YbB$_{2}$ [P6/mmm] / r²SCAN / density 9.32 g/cm3 / E$_{hull}$ (compound itself excluded from the hull) 16 meV atom⁻¹ / crystal binding energy relative to isolated atoms 5.30 eV per atom / Fermi-level density of states 1.57 per eV per atom; vs lab value: density 9.47 g/cm³ (hexagonal, theoretical density)